Calculated properties

Q: What does GGA-PBE give for Ag1 Cl2 Na1 (space group P4/mmm, no. 123) (superlattice period 1 + 1)?
A: The heat of formation is -1.21 eV atom⁻¹.